wurtzite aluminum nitride (P6_3mc), Be–Ti defect pair (BeAl–TiAl), ground-state structure at each charge state q / DD-r²SCAN (remark: not checked against measurements) / lowest principal value of the defect elastic dipole, q = +1, Fermi energy at the valence-band maximum (expansion positive): -2.0 eV / intermediate principal component of the defect elastic dipole in charge state +1, Fermi energy at the valence-band maximum, positive for a defect that expands the host: -1.7 eV / highest principal component of the elastic dipole tensor, P_max (charge state +1, Fermi level at the valence band maximum, positive for expansion of the host): 7.4 eV
gaseous MoCl4(NMe2), name: tetrachloro(dimethylamido)molybdenum / binary-encounter-Bethe (BEB) theory on G0W0 levels//ωB97X-D3(BJ) (remark: not checked against measurements) / peak total electron-impact ionisation cross-section: 27.5 Å² / electron kinetic energy at the ionisation cross-section peak (E_peak): 70 eV
elementary step cyclo[C(O)CCH2CH2CHCCH2CH2]* → cyclo[C(O)CCHCH2CHCCH2CH2]* + H* on the Pt(111) surface / optB88-vdW//rev-vdW-DF2 (remark: not checked against measurements) / ΔE_rxn (species adsorbed separately): -0.39 eV
bare Ru(0001) surface, band of the symmetric C-H stretch of CH3 bonded to Al and Ru (one mode per cell) at the reacting site after the step AlMe3 → AlMe2* + Me*, cell area 1.0 nm² / r²SCAN+rVV10 (remark: the product may have lower forms) / mean length of the bonds involved in the stretch: 1.100 Å / Cartesian IFC between the bonded atoms in the bond direction: 28.3 eV/Å²